DFT results

We ran LAK on Sr4Mg3Zn5P8 (P3m1) and found that its heat of formation is -0.95 eV atom⁻¹.
When AlNb3O6 (R-3) is calculated with r²SCAN, the volume is 12.6 Å³ per atom.
We ran BEEF-vdW on CaIrGe2 (Cmcm) and found that its net spin moment is 0.00 μ_B/atom.
When CaVC (P1) is calculated with r²SCAN, the volume is 20.9 Å³ per atom.
We ran r²SCAN on the (001) surface of BaMgSbBr (P4/nmm) (remark: may be polar) and found that its specific surface energy is 1.02 J/m^2.
We ran r²SCAN+rVV10 on GeC (Immm) and found that its computed band gap Eg is 0.00 eV.
We ran r²SCAN+rVV10 on the (0001) surface of C12N (R-3) and found that its ionisation energy is 3.65 eV.
When Sr3Y2Se8 (P21/m) is calculated with the learned potential PET-MAD, at its own relaxed structure and not DFT's, the volume after relaxation with a machine learning potential is 29.77 Å³ per atom, the MLFF-predicted E_form after MLFF relaxation is -1.809 eV atom⁻¹ and the formation energy with respect to competing phases, with relaxations and energies from the same ML interatomic potential is 161 meV/atom.
When β-TeO3 is calculated with diffusion Monte Carlo on cohesion (with LDA's fixed nodes, against r²SCAN+rVV10), the ΔE_coh (DMC − DFT) is -0.54 eV atom⁻¹.
When CoGaAl (P4mm) is calculated with r²SCAN, the net spin moment is 0.00 μ_B/atom.
When MgGe2Se5 (Cmcm) is calculated with r²SCAN+rVV10, the heat of formation is -0.56 eV atom⁻¹.
When KFeO2 (R3) is calculated with r²SCAN, the incompressibility is 27 GPa.
We ran r²SCAN on the (100) facet of Mn3Ni4Ge (P4/mmm) and found that its specific surface energy is 1.89 J/m^2.
When RhInSb2 (Cmce) is calculated with r²SCAN+rVV10, the crystal density is 8.47 g/cm^3, the energy relative to the most stable decomposition products is 118 meV/atom, the E_coh per atom is 3.82 eV atom⁻¹ and the DOS at EF is 0.26 per eV per atom.
When AcCoO3 (C2/c) is calculated with HSE, the HSE06 mean altermagnetic band splitting is 0.095 eV.
We ran r²SCAN on Al6ON3 (P1) and found that its crystal density is 2.98 g/cm^3, its energy relative to the most stable decomposition products is 457 meV/atom, its E_coh per atom is 4.95 eV atom⁻¹ and its DOS at EF is 0.07 per eV per atom.